Computed values

strontium mercury fluoride SrHgF<sub>4</sub> (P4/mmm, tetragonal), in the unit cell of CaHgF<sub>4</sub> / AK13 / median photon energy hν for optical transitions 13.77 eV
Li<sub>2</sub>TiTeO<sub>6</sub> (Fm-3m, cubic) / r2SCAN / median photon energy hν for optical transitions 7.218 eV
calcium mercury fluoride CaHgF<sub>4</sub> (P4/mmm, tetragonal) / AK13 / median photon energy hν for optical transitions 12.19 eV
InSb<sub>2</sub>O<sub>4</sub>Br (P4/mmm, tetragonal) / r2SCAN+D4 / median photon energy hν for optical transitions 6.019 eV
magnesium zinc oxide Mg<sub>5</sub>ZnO<sub>6</sub> (P-6m2, hexagonal) / r2SCAN / median photon energy hν for optical transitions 10.90 eV
sodium copper fluoride NaCuF<sub>2</sub> (P6<sub>3</sub>/mmc, hexagonal) / TASK / median photon energy hν for optical transitions 10.76 eV
dipotassium hexafluorotitanate (K<sub>2</sub>TiF<sub>6</sub>) (Fm-3m, cubic) / HSE06+BSE / median photon energy hν for optical transitions 11.09 eV
MgHfIrAl (F-43m) / HSE06+BSE / median photon energy hν for optical transitions 3.726 eV